Compound; Space group; Theory; Bulk modulus [GPa]
Ta4RhAl11; C222, orthorhombic; MACE-MPA-0 (machine-learned potential); 171